{"compound": "Ag2CdVS2Te2", "space_group": "Fmm2, no. 42", "method": "r²SCAN", "min. optical phonon freq. at Γ (imag. as negative) [cm^-1]": 35.76}